DFT results

We ran r2SCAN on r2SCAN+rVV10 geometries on an unsupported 5-cation-layer (111) slab cleaved from ferroelectric o-ZrO$_2$ (Pca21) (polar axis c, with 2 H2O taken up on each face per 46 Å² cell) (remark: not checked against measurements; it may have no barrier to the lower form; sensitive to the arrangement of H; only metastable) and found that its vacuum level of the positively polarized surface relative to the negatively polarized surface is -1.03 eV.
When an unsupported 6-cation-layer (001) slab cleaved from ferroelectric o-Hf$_{0.5}$Zr$_{0.5}$O$_2$ (Pca21) (polar axis c, Hf and Zr in alternate planes, with 4 H2O taken up on each face per 26 Å² cell, faces named by its polarization as cut) is calculated with LDA on r2SCAN+rVV10 geometries (remark: not checked against measurements; the film left that phase as it relaxed, and what it became depends on the search; some molecules are loosely bound and turn easily; sensitive to the arrangement of H), the vacuum level of the positively polarized surface relative to the negatively polarized surface is -1.55 eV.
When an unsupported 8-cation-layer (101) slab cleaved from ferroelectric o-HfO$_2$ (Pca21) (polar axis c, with 3 HF taken up on each face per 36 Å² cell) is calculated with LDA on r2SCAN+rVV10 geometries (remark: not checked against measurements; it may have no barrier to the lower form; sensitive to the arrangement of H; only metastable), the vacuum level of the positively polarized surface relative to the negatively polarized surface is -2.25 eV.